Computed values

* a free-standing (210) film of 8 cation layers cut from antipolar orthorhombic (Pbca) HfO2, indexed on a 10.0 × 5.2 × 5.0 Å cell, with 3 H2O taken up on each face per 73 Å² cell: r2SCAN on r2SCAN+rVV10 geometries (remark: not checked against measurements) E_form from bulk monoclinic P21/c and free molecular H2O at 0 K 189.7 meV per cation, polymorph energy of the bulk from which the slab was cut, measured from the monoclinic (P21/c) bulk 44.1 meV per cation
* nonpolar o-phase (Pbcn) Hf0.5Zr0.5O2 (101) film with 8 layers of metal ions and vacuum on both sides, indexed with a = 4.9 Å, b = 5.7 Å, c = 5.2 Å, alternating Hf/Zr layers, coverage of 2 H2O per 41 Å² surface cell on each side: PBEsol on r2SCAN+rVV10 geometries (remark: not checked against measurements; it may have no barrier to the lower form; only metastable) E_form from bulk monoclinic P21/c and free molecular H2O at 0 K 222.7 meV per cation